Simulation summary

Compound & Space group & Method & Result \\
\hline
orthorhombic Fe$_{2}$LaSr$_{3}$O$_{8}$ & #38 & r2SCAN+U & single-crystal elastic constant C11 235 GPa; single-crystal elastic constant C12 75.3 GPa; single-crystal elastic constant C13 95.2 GPa; single-crystal elastic constant C22 236 GPa; single-crystal elastic constant C23 92.8 GPa; single-crystal elastic constant C33 219 GPa \\
triclinic Al$_{4}$Ag$_{5}$ & #2 & r2SCAN & single-crystal elastic constant C24 -0.1 GPa; single-crystal elastic constant C25 -8.1 GPa; single-crystal elastic constant C26 -1.6 GPa; single-crystal elastic constant C34 1.2 GPa; single-crystal elastic constant C35 -0.1 GPa; single-crystal elastic constant C36 -0.8 GPa \\
monoclinic NiPSe$_{4}$ & #12 & r2SCAN+rVV10 & single-crystal elastic constant C11 41.5 GPa; single-crystal elastic constant C12 16.1 GPa; single-crystal elastic constant C13 37.3 GPa; single-crystal elastic constant C22 143 GPa; single-crystal elastic constant C23 41.7 GPa; single-crystal elastic constant C33 111 GPa \\
VMn6Al5 & Immm & r2SCAN & single-crystal elastic constant C11 213 GPa; single-crystal elastic constant C12 75.6 GPa; single-crystal elastic constant C13 -7.6 GPa; single-crystal elastic constant C22 106 GPa; single-crystal elastic constant C23 78.7 GPa; single-crystal elastic constant C33 215 GPa \\
monoclinic Cu$_{2}$Sc$_{3}$Si$_{4}$ & #12 & r2SCAN & single-crystal elastic constant C44 77.0 GPa; single-crystal elastic constant C55 55.0 GPa; single-crystal elastic constant C66 96.6 GPa; single-crystal elastic constant C15 -26.0 GPa; single-crystal elastic constant C25 8.6 GPa; single-crystal elastic constant C35 -17.0 GPa \\
tetragonal SnRh$_{4}$La$_{2}$As$_{3}$ & #115 & r2SCAN & single-crystal elastic constant C11 177 GPa; single-crystal elastic constant C12 95.3 GPa; single-crystal elastic constant C13 130 GPa; single-crystal elastic constant C33 172 GPa; single-crystal elastic constant C44 59.0 GPa; single-crystal elastic constant C66 42.5 GPa \\
tetragonal Au$_{2}$RhNi & #99 & r2SCAN & single-crystal elastic constant C11 263 GPa; single-crystal elastic constant C12 137 GPa; single-crystal elastic constant C13 155 GPa; single-crystal elastic constant C33 201 GPa; single-crystal elastic constant C44 50.3 GPa; single-crystal elastic constant C66 48.3 GPa \\
HfTi2NiIr2Al3 & Amm2 & r2SCAN & single-crystal elastic constant C11 264 GPa; single-crystal elastic constant C12 123 GPa; single-crystal elastic constant C13 121 GPa; single-crystal elastic constant C22 309 GPa; single-crystal elastic constant C23 133 GPa; single-crystal elastic constant C33 300 GPa \\
orthorhombic Mg$_{6}$Y$_{5}$Ca & #71 & r2SCAN & single-crystal elastic constant C11 88.6 GPa; single-crystal elastic constant C12 32.8 GPa; single-crystal elastic constant C13 1.5 GPa; single-crystal elastic constant C22 56.8 GPa; single-crystal elastic constant C23 34.7 GPa; single-crystal elastic constant C33 85.9 GPa \\
orthorhombic AuCoLa$_{2}$ & #38 & r2SCAN & single-crystal elastic constant C44 20.7 GPa; single-crystal elastic constant C55 23.5 GPa; single-crystal elastic constant C66 18.6 GPa \\
YNi2Ga5 & Immm & r2SCAN & single-crystal elastic constant C44 46.5 GPa; single-crystal elastic constant C55 50.0 GPa; single-crystal elastic constant C66 64.6 GPa \\
monoclinic C$_{2}$H$_{10}$N$_{2}$O$_{8}$P$_{2}$Zn$_{2}$ & #15 & r2SCAN+rVV10 & single-crystal elastic constant C44 22.0 GPa; single-crystal elastic constant C55 35.1 GPa; single-crystal elastic constant C66 21.5 GPa; single-crystal elastic constant C15 8.8 GPa; single-crystal elastic constant C25 -2.3 GPa; single-crystal elastic constant C35 8.5 GPa \\